Calculated properties

W2VCN2 [P-6m2, #187], (11-20) facet, 8.5 Å thin film | PBEsol | work function 4.69 eV
In3AgAu6 [P2_1/m, #11], (100) facet, 8.2 Å thin film | PBEsol | work function 4.40 eV
Ni2UAs2 [P4/nmm, #129], (100) facet, 6.2 Å thin film | PBEsol | work function 4.19 eV
Co2Fe [P-3m1, #164], (11-20) facet, 7.9 Å thin film | r2SCAN | work function 4.85 eV
NbF4 (niobium(IV) fluoride) [I4/mmm, #139], freestanding sheet, 1L nanosheet | rVV10 | work function 5.39 eV
In2Sc3Se6 [C2/m, #12], (010) facet, 5.8 Å thin film | PBEsol | work function 4.91 eV
Pd3Ta [Pmmn, #59], (001) facet, 9.7 Å thin film | r2SCAN+SOC | work function 4.80 eV
Pt2Cu [P63/mmc], (0001) surface, 6.6 Å film | PBEsol | work function 5.92 eV
SnCu2LaSb [P4/nmm, #129], (110) facet, 4.4 Å thin film | PBEsol (remark: doubtful: the cells may differ in a second way, such as a distortion that only some of them made, so their differences needn't come from the stated change) | work function 4.06 eV
Ga2Ta4C [Pbam, #55], (100) facet, 3.6 Å thin film | GAM | work function 4.02 eV
CuRh5 [C2/m, #12], (010) facet, 3.8 Å thin film | BEEF-vdW | work function 5.25 eV
Ni2Ru3Mo [Amm2, #38], (010) facet, 6.7 Å thin film | PBEsol | work function 4.43 eV
CuAgY [I4mm, #107], (110) facet, 5.0 Å thin film | r2SCAN | work function 3.20 eV
PuGe3 [Pm-3m], (111) surface, 7.2 Å film | PBEsol (remark: not the ground state) | work function 4.02 eV
Zn2IrTa [I-4m2, #119], (100) facet, 6.3 Å thin film | vdW-DF-C09 | work function 4.15 eV
WNbS2Se2 [C2/m, #12], freestanding sheet, 1L nanosheet | r2SCAN+SOC (remark: doubtful) | work function 5.75 eV